Computed values

hydroxylated monoclinic ZrO2(-111) surface (4.5 bridging OH/nm²), surface Zr atom (bonded to 6 O, and to O of the adsorbate; 1.5 Å below the adsorbate-free surface's top heavy atom) beside intact adsorbed BuPO3H2, adsorbate coverage of 0.75 per nm²
functional: PBEsol ΔSCF on r2SCAN+rVV10 geometries
remark: its lab check passed, but had no case like this; at best metastable, as a reacted form is lower; less sure for a transition metal in a compound
Zr 3d5/2 BE shift from the substrate signal: -0.11 eV